| Crystal | Case | Functional | Remark | Result |
|---|---|---|---|---|
| monoclinic gallium oxide | (S<sub>O</sub> + V<sub>O</sub>) complex, charge +1, spin 1/2, on the O site with 3 Ga at a mean 1.91 Å and the O site with 3 Ga at a mean 1.91 Å, about C1 symmetry, nucleus: Ga with 5 O at 1.93 to 2.09 Å and 1 S at 2.37 Å, 4.5 Å from the atom with the most spin | r2SCAN on HSE06 geometries | this charge is never the stable one | C<sub>Q</sub>(⁶⁹Ga) 6.41 MHz; Voronoi spin population of the atom 0.018 electrons |
| gallium nitride | (Mn<sub>Ga</sub> + Sn<sub>Ga</sub>) complex, global-minimum configuration found for each charge state | HSE06 | the pair may not be bound; not checked against measurements | trace of the relaxation volume tensor for q = +2, E<sub>F</sub> at the VBM 7.2 Å^3; charge-state +2 relaxation volume, Fermi level pinned to the conduction band edge 19.4 Å^3; gradient of formation energy against tensile biaxial strain, (001) plane, charge +2, p-type limit (E<sub>F</sub> at VBM) -213 meV/%; minimum ∂E<sub>form</sub>/∂ε over orientations, uniaxial tension along [100] with lateral relaxation, charge state +2, Fermi level at E<sub>v</sub> -99 meV/%; strain coefficient of the formation energy (tension positive) for uniaxial loading along [100] with free lateral relaxation, most positive over orientations, charge +2, Fermi level at E<sub>V</sub> -46 meV/% |
| bare β-Si3N4(0001) | F atom (bonded to N; one of 3 alike) of intact adsorbed NF3, coverage 0.67 per nm² | HSE06 ΔSCF on r2SCAN+rVV10 geometries | not checked against measurements; the surface is metastable, as it has a lower form; at best metastable, as a reacted form is lower; less sure, as electrons probably drifted into a level that the hole pulls down | F 1s XPS chemical shift referenced to the F atom bonded to N in the free NF<sub>3</sub> molecule -0.50 eV |
| hydroxylated monoclinic-phase HfO<sub>2</sub> (-111), OH site density 2.3 per nm² terminal plus 2.3 per nm² bridging | reaction O-H* + Ta(NtBu)(NEt2)3 → O-Ta(NtBu)(NEt2)2* + HNEt2 (first ligand exchange), A = 1.31 nm² per surface cell | ωB97M-V//r2SCAN+rVV10 | r2SCAN+rVV10 missed its lab check on barriers; the path ends above the lowest product, and the step's own rise may be far lower | ΔE‡_overall, largest rise from any state to a subsequent one, desorption step included 1.34 eV |
| zinc selenide | (V<sub>Zn</sub> + V<sub>Zn</sub>) complex, charge -2, atom: Se with 3 Zn at 2.38 to 2.41 Å, 2.3 Å from the defect | HSE06 ΔSCF on r2SCAN geometries | such values missed their lab check, which had only other elements | Se 3d core-level shift relative to the perfect crystal -1.47 eV |
| hydroxylated rutile SnO<sub>2</sub>(110) with 4.7 terminal OH and 4.7 bridging OH per nm² | reaction O-GaEt2* + H2O → O-GaEt(OH)* + C2H6 (co-reactant's ligand exchange; following O-H* + GaEt3 → O-GaEt2* + C2H6; the grafted Ga is bonded to one O and one OH of the surface), A = 1.29 nm² per surface cell | transition-state theory on rev-vdW-DF2//r2SCAN+rVV10 | r2SCAN+rVV10 missed its lab check on barriers; sensitive to the slab's thickness | log10 of the rate constant in s⁻¹ from the adsorbed state at 300 °C 2.2; log10 of the rate constant in s⁻¹ from the adsorbed state at 400 °C 3.7 |
| bare anatase TiO2(001) | etch step SF4(g) → F (on 1 Ti) + SF3 (on 1 O), with the surface's Ti-O parted (SF4 breaking its S-F bond), 1.28 nm² cell | r2SCAN+rVV10 | not checked against measurements; the surface is metastable, as it has a lower form | ΔE<sub>rxn</sub> (separated reactants → product) -2.49 eV |
| dissociation step *Co(CO)<sub>2</sub> → *Co(CO) + *CO on the (110) facet of CoAl terminated by both Al and Co | - | harmonic transition-state theory on optB88-vdW//rev-vdW-DF2 | the same calculation in rev-vdW-DF2 missed its lab check on barriers; a ligand is bound by another atom than usual | log10 of the rate constant of the forward reaction in s⁻¹ at 200 °C 7.2; log10 of the rate constant of the forward reaction in s⁻¹ at 300 °C 8.2; log10 of the rate constant of the forward reaction in s⁻¹ at 400 °C 8.9 |